Computed values

Crystal & Space group & System & Method & Result \\
\hline
alpha-niobium hemicarbide & No. 62 & Ti$_{Nb}$ (site 2 of 2), substitution level 1/16 & r²SCAN & mean density of states in a window of roughly ±0.4 eV centred on E$_{F}$ 0.469 states/eV per atom \\
monoclinic Zn$_{6}$STe$_{5}$ & No. 6 & - & r²SCAN & length of lattice vector a 7.344 Å; lattice parameter b 4.247 Å; cell length c 10.37 Å \\